Simulation summary

triclinic HfTiZr2O8 (P-1), (001) plane strained biaxially by +1.5% by PBEsol => calculated band gap 2.46 eV
Sn2Ge3SiN8 (Cm), +1.5% biaxial strain in the (001) plane by PET-OMAD-S (machine-learned potential) => lowest optical phonon at the zone centre (negative if imaginary) 122.2 cm⁻¹
orthorhombic Ga4P2AsSb (Pmm2) by HSE06@PBE => calculated band gap 0.97 eV
orthorhombic NaMn5O8 (Pmna) by PBE+U => net magnetic moment 1.43 μB per atom